Calculated properties

formula & space group & system & method & remark & result \\
\hline
monoclinic zirconium oxide & - & pair made of the F interstitial and a Cl dopant on an O site, charge +1, spin 1/2, on the O site with 3 Zr at a mean 2.09 Å, about C1 symmetry, nucleus: Zr with 7 O at 2.06 to 2.26 Å, 2.26 Å from the atom with the most spin & PBEsol on HSE06 geometries & this charge is never the stable one & quadrupole interaction constant eQV_zz/h for zirconium-91 -19.1 MHz; spin density integrated over the atom's Voronoi cell -0.004 electrons \\
HfZrO4 & Pc & Al on Hf's site next to N on O's site, polar orthorhombic phase, Hf and Zr in alternate (001) planes, charge +1, spin 1/2, on the O site with 2 Hf and 1 Zr at a mean 2.11 Å, about C1 symmetry, nucleus: Zr with 6 O at 2.03 to 2.22 Å and 1 N at 2.36 Å, 2.36 Å from the atom with the most spin & HSE06 & - & quadrupole interaction constant eQV_zz/h for zirconium-91 -30.7 MHz; EFG asymmetry (V$_{xx}$ − V$_{yy}$)/V$_{zz}$ 0.70; spin density integrated over the atom's Voronoi cell -0.009 electrons; PAW-sphere s spin population of the atom -0.002 electrons; d-orbital spin population in the atom's PAW sphere -0.007 electrons \\